- m-ZrO2, In-on-Zr substitution, charge +1, spin 1, about C1 symmetry, nucleus: Zr with 7 O at 2.08 to 2.21 Å, 3.75 Å from the atom with the most spin: r²SCAN on HSE06 geometries (remark: a lower, rearranged state exists; the isotropic part is numerically unsure by about 3 MHz; the isotropic part lacks core polarization; in a test radical the isotropic part was over 25% off the all-electron value) isotropic component of the ⁹¹Zr hyperfine tensor 6.16 MHz